With r2SCAN on r2SCAN+rVV10 geometries, we obtain for the reaction Si-CH3 + HF → Si-F + CH4 of one molecule with one Si-CH3 bond in OSG (SiCOH) with one methyl group per three Si atoms (modeled as Si30C10O55H30) (attack at the Si of one SiO3C1 unit, 1.83 Å bond picked for low saddle-point energy, leaving C attached to 3 H and 1 Si at 109°, 111° and 113° to this bond) (remark: not checked against measurements; the glass is a bond-switching model) an energy of the pre-reaction complex relative to the gas-phase molecule and the bare glass of -0.20 eV.

Calculations on the reaction Si-O + HF → Si-F + H-O of one molecule with one Si-O bond in F-doped silicon oxide (SiOF) with 7 at.% F (amorphous Si36F8O68 model) (one site chosen for a low-lying TS, d(Si–O) = 1.63 Å, ∠Si–O–Si = 132°, 4 O on the attacked Si, 2 Si on the leaving O) with r2SCAN+rVV10 (remark: not checked against measurements; the glass is a bond-switching model) yield an energy of the pre-reaction complex relative to the gas-phase molecule and the bare glass of -0.50 eV.

With rev-vdW-DF2 on r2SCAN+rVV10 geometries, we obtain for the reaction Si-N + HBr → Si-Br + H-N of one molecule with one Si-N bond in amorphous phase of Si2N2O (for one 1.72 Å bond between the attacked Si (bound to 1 O, 3 N) and the leaving N (bound to 3 Si, at 87° and 122° to the bond), selected for a low-energy transition state) (remark: not checked against measurements; a learned potential made the glass) an energy of the pre-reaction complex relative to the gas-phase molecule and the bare glass of 0.48 eV.

Calculations on the reaction Si-CH3 + HF → Si-F + CH4 of one molecule with one Si-CH3 bond in organosilicate glass (SiCOH) with CH3/Si = 2/3 (Si27C18O45H54 model) (attack at the Si of one SiO3C1 unit, 1.83 Å bond picked for low saddle-point energy, leaving C attached to 3 H and 1 Si at 109°, 110° and 113° to this bond) with r2SCAN+rVV10 (remark: not checked against measurements; the glass is a bond-switching model) yield an energy of the pre-reaction complex relative to the gas-phase molecule and the bare glass of -0.43 eV.

Calculations on the reaction Hf-O + HF → Hf-F + H-O of one molecule with one Hf-O bond in amorphous phase of Hf2Si2O5N2 (for one 2.04 Å bond between the attacked Hf (bound to 2 N, 3 O) and the leaving O (bound to 3 Hf, at 100° and 143° to the bond), selected for a low-energy transition state) with r2SCAN on r2SCAN+rVV10 geometries (remark: not checked against measurements; a learned potential made the glass; the search is unsure in glasses with a metal) yield an energy of the pre-reaction complex relative to the gas-phase molecule and the bare glass of -0.71 eV.

With r2SCAN+rVV10, we obtain for the reaction Si-O + HCl → Si-Cl + H-O of one molecule with one Si-O bond in phosphosilicate glass with one P to eight Si (modelled as Si32P4O74) (at one 1.63 Å bond picked for a low product, with the attacked Si bonded to 4 O, and the leaving O to 2 Si at an angle of 137° to the bond) (remark: not checked against measurements; the glass is a bond-switching model; the starting state may be no true minimum) an energy of the pre-reaction complex relative to the gas-phase molecule and the bare glass of -0.41 eV.

Calculations on the reaction Si-C + HF → Si-F + H-C of one molecule with one Si-C bond in a-SiC:H with 42 at.% H (modeled as Si40C44H60) (single 1.9 Å bond chosen for low E_TS, 4 C around the attacked Si and 4 Si around the leaving C, whose other bonds make 84°, 104° and 136° with this one) with r2SCAN+rVV10 (remark: not checked against measurements; the glass is a bond-switching model) yield an energy of the pre-reaction complex relative to the gas-phase molecule and the bare glass of -0.50 eV.

Calculations on the reaction B-O + H2 → B-H + H-O of one molecule with one B-O bond in Si28B6P4O75 glass (a borophosphosilicate with Si, B and P in the atomic proportions 14:3:2) (one site chosen for a low-lying TS, bond length 1.35 Å, attacked B neighbors: 3 O, leaving O neighbors: 1 B + 1 Si, B–O–Si angle: 134°) with r2SCAN+rVV10 (remark: not checked against measurements; the glass is a bond-switching model) yield an energy of the pre-reaction complex relative to the gas-phase molecule and the bare glass of 0.13 eV.

With r2SCAN on r2SCAN+rVV10 geometries, we obtain for the reaction Ge-O + HF → Ge-F + H-O of one molecule with one Ge-O bond in amorphous GeO2 (at one 1.77 Å bond picked for a low product, with the attacked Ge bonded to 4 O, and the leaving O to 2 Ge at an angle of 114° to the bond) (remark: not checked against measurements; a learned potential made the glass) an energy of the pre-reaction complex relative to the gas-phase molecule and the bare glass of -0.28 eV.

Calculations on the reaction Si-C + HF → Si-F + H-C of one molecule with one Si-C bond in amorphous Si46N32C26H28 (SiCN:H, [H] = 21 at.%) (scission of one 1.91 Å bond chosen for its low-energy product, with 2 N and 2 C around the attacked silicon and 1 H and 3 Si around the leaving carbon, whose other bonds lie 84°, 114° and 122° from it) with r2SCAN+rVV10 (remark: not checked against measurements; the glass is a bond-switching model; this glass's gap and easiest reactions may be those of defects) yield an energy of the pre-reaction complex relative to the gas-phase molecule and the bare glass of -0.68 eV.

With r2SCAN+rVV10, we obtain for the reaction Ti-O + H2O → Ti-OH + H-O of one molecule with one Ti-O bond in amorphous phase of SrTiO3 (one scissile bond (1.76 Å, chosen for a low TS), attacked Ti center bound to 5 O, leaving-group O to 1 Ti and 2 Sr at 96° and 141° to the scissile bond) (remark: not checked against measurements; a learned potential made the glass; other bonds change too; the search is unsure in glasses with a metal) an energy of the pre-reaction complex relative to the gas-phase molecule and the bare glass of -0.63 eV.

With rev-vdW-DF2 on r2SCAN+rVV10 geometries, we obtain for the reaction Si-H + CH3OH → Si-OCH3 + H2 of one molecule with one Si-H bond in amorphous Si44N62H26 (a model of SiN:H at 20 at.% H concentration) (for one reaction site picked to give a low-energy transition state, where H bonded to 1 Si is displaced from Si bonded to 1 H and 3 N, breaking a 1.47 Å bond) (remark: not checked against measurements; the glass is a bond-switching model) an energy of the pre-reaction complex relative to the gas-phase molecule and the bare glass of -0.93 eV.

With PBE0-D3(BJ) on r2SCAN+rVV10 geometries, we obtain for the reaction B-C + NH3 → B-NH2 + H-C of one molecule with one B-C bond in amorphous SiBCN with 8% H (modelled as Si28B24N54C8H10) (at one 1.55 Å bond picked as typical, with the attacked B bonded to 2 N and 1 C, and the leaving C to 2 B and 2 Si at angles of 99°, 111° and 118° to the bond) (remark: not checked against measurements; the glass is a bond-switching model; other bonds change too; this glass's gap and easiest reactions may be those of defects) an energy of the pre-reaction complex relative to the gas-phase molecule and the bare glass of -1.36 eV.

With rev-vdW-DF2 on r2SCAN+rVV10 geometries, we obtain for the reaction Si-O + HF → Si-F + H-O of one molecule with one Si-O bond in amorphous silicon oxycarbide with 9% C and no H (modelled as Si42C10O64) (at one 1.67 Å bond picked for a low transition state, with the attacked Si bonded to 4 O, and the leaving O to 2 Si at an angle of 133° to the bond) (remark: not checked against measurements; the glass is a bond-switching model) an energy of the pre-reaction complex relative to the gas-phase molecule and the bare glass of -0.50 eV.

With r2SCAN+rVV10, we obtain for the reaction Si-O + HCl → Si-Cl + H-O of one molecule with one Si-O bond in OSG (SiCOH) with one methyl group per Si atom (modeled as Si22C22O33H66) (at one 1.64 Å bond picked for a low transition state, with the attacked Si bonded to O at 1.62, O at 1.64, O at 1.65 and C at 1.84 Å, and the leaving O to 2 Si at an angle of 127° to the bond) (remark: not checked against measurements; the glass is a bond-switching model) an energy of the pre-reaction complex relative to the gas-phase molecule and the bare glass of -0.49 eV.

With r2SCAN on r2SCAN+rVV10 geometries, we obtain for the reaction Si-Si + HF → Si-F + H-Si of one molecule with one Si-Si bond in amorphous SiOₓ with x = 1.75 (modelled as Si40O70) (at one 2.38 Å bond picked as typical, with the attacked Si bonded to 3 O and 1 Si, and the leaving Si to 3 O and 1 Si at angles of 109°, 110° and 117° to the bond) (remark: not checked against measurements; the glass is a bond-switching model) an energy of the pre-reaction complex relative to the gas-phase molecule and the bare glass of -0.26 eV.

With r2SCAN+rVV10, we obtain for the reaction Si-N + NH3 → Si-NH2 + H-N of one molecule with one Si-N bond in amorphous Si36N22C28H54 (SiCN:H, [H] = 39 at.%) (for one typical Si–N bond of length 1.77 Å, Si bound to 1 N and 3 C, departing N bound to 3 Si, Si–N–Si angles of 113° and 119° to this bond) (remark: not checked against measurements; the glass is a bond-switching model) an energy of the pre-reaction complex relative to the gas-phase molecule and the bare glass of -0.43 eV.

With r2SCAN on r2SCAN+rVV10 geometries, we obtain for the reaction B-N + NH3 → B-NH2 + H-N of one molecule with one B-N bond in amorphous sp² network of BN (bond selected as typical, B–N distance 1.5 Å, first shell of 3 N for the attacked B and 3 B for the leaving N, B–N–B angles involving the bond 114°, 115°) (remark: not checked against measurements; the glass is a bond-switching model; other bonds change too) an energy of the pre-reaction complex relative to the gas-phase molecule and the bare glass of 0.50 eV.

With r2SCAN on r2SCAN+rVV10 geometries, we obtain for the reaction Si-O + HF → Si-F + H-O of one molecule with one Si-O bond in SiO2 glass with six Si atoms per OH group (represented by Si36O75H6) (site selected for a low-lying product state, Si–O distance 1.62 Å, first shell of 4 O for the attacked Si and 2 Si for the leaving O, Si–O–Si = 138°) (remark: not checked against measurements; the glass is a bond-switching model) an energy of the pre-reaction complex relative to the gas-phase molecule and the bare glass of -0.42 eV.

Calculations on the reaction Si-H + H2 → Si-H + H2 of one molecule with one Si-H bond in amorphous Si:H at 10 at.% H concentration (cell composition H12Si108) (attack on Si at one representative 1.5 Å bond, its nearest-neighbour distances being 1.50 Å to H and 2.33, 2.35 and 2.48 Å to Si, with the outgoing H attached to 1 Si) with r2SCAN on r2SCAN+rVV10 geometries (remark: not checked against measurements; a learned potential made the glass; some cells of the glass have a lower form) yield an energy of the pre-reaction complex relative to the gas-phase molecule and the bare glass of 0.23 eV.

With rev-vdW-DF2 on r2SCAN+rVV10 geometries, we obtain for the reaction Si-O + HF → Si-F + H-O of one molecule with one Si-O bond in SiOCN (amorphous, 11 at% H, model formula Si40O40N18C10H14) (at one 1.65 Å bond picked for a low transition state, with the attacked Si bonded to 1 O, 2 N and 1 C, and the leaving O to 2 Si at an angle of 121° to the bond) (remark: not checked against measurements; the glass is a bond-switching model) an energy of the pre-reaction complex relative to the gas-phase molecule and the bare glass of -0.58 eV.

Calculations on the reaction Si-O + HF → Si-F + H-O of one molecule with one Si-O bond in organosilicate glass (SiCOH) with CH2 as a quarter of its bridges (modelled as Si32C16O48H32) (at one 1.63 Å bond picked for a low transition state, with the attacked Si bonded to 3 O and 1 C, and the leaving O to 2 Si at an angle of 138° to the bond) with PBE0-D3(BJ) on r2SCAN+rVV10 geometries (remark: not checked against measurements; the glass is a bond-switching model) yield an energy of the pre-reaction complex relative to the gas-phase molecule and the bare glass of -0.44 eV.

With r2SCAN+rVV10, we obtain for the reaction Si-O + H2O → Si-OH + H-O of one molecule with one Si-O bond in amorphous phase of ZrSiO4 (single typical site, bond length 1.67 Å, target Si coordination: 4 O, leaving O coordination: 1 Si and 2 Zr, angles to the bond at O: 126°, 129°) (remark: not checked against measurements; a learned potential made the glass; other bonds change too; the search is unsure in glasses with a metal) an energy of the pre-reaction complex relative to the gas-phase molecule and the bare glass of -1.15 eV.

With rev-vdW-DF2 on r2SCAN+rVV10 geometries, we obtain for the reaction Si-O + NH3 → Si-NH2 + H-O of one molecule with one Si-O bond in amorphous phase of Si4O5N2 (attack on Si bonded to 3 O and 1 N, cleaving one typical 1.61 Å bond to O that bridges 2 Si at 149°) (remark: not checked against measurements; a learned potential made the glass) an energy of the pre-reaction complex relative to the gas-phase molecule and the bare glass of 0.39 eV.